## Ge(100)-(2×1) with two H atoms per dimer, one at each end, surface Ge atom (bonded to H and 2 Ge, and to Ga of the adsorbate; 0.2 Å above the adsorbate-free surface's top heavy atom) beside reacted GaMe3 (split into C2H6Ga (on Ge) and CH3 (on Ge)), surface coverage 0.78 nm⁻²
PBEsol ΔSCF on r2SCAN+rVV10 geometries results
remark: its lab check passed, but had no case like this; a 3p hole stands in for the 3d one; other products may be lower
Ge 3d5/2 binding energy (referenced to the vacuum level of the adsorbate-free surface, calibrated to one measured line): 33.66 eV
binding energy offset of the germanium 3d5/2 photoemission peak from the substrate's own peak: -0.04 eV